* Sn on B's site beside Cl on N's site in free-standing monolayer h-BN: HSE06 (remark: such sites, shapes and spins missed their lab check) nearest-neighbor distance of the Sn atom (to N) in the 0 charge state 2.05 Å, q_Bader(Sn), charge state 0 1.13 e, nearest-neighbor distance of the Cl atom (to B) in the 0 charge state 1.80 Å, q_Bader(Cl), charge state 0 -0.74 e, spin magnetic moment per supercell, charge state -1 0.0 μ_B, nearest-neighbor distance of the Sn atom (to N) in the -1 charge state 2.12 Å
* Al7BN8 in Cm, #8, Sn-for-B substitution, ordered alloy: HSE06 closest tin–nitrogen distance, charge state +1 2.04 Å, off-centre displacement of the Sn atom at charge +1 0.08 Å, closest tin–nitrogen distance, charge state -1 2.13 Å, off-centre displacement of the Sn atom at charge -1 0.18 Å
* YAl3N4 in Cm, Sn on Y's site, an ordered alloy: r²SCAN closest tin–nitrogen distance, charge state +1 2.01 Å, off-centre displacement of the Sn atom at charge +1 0.04 Å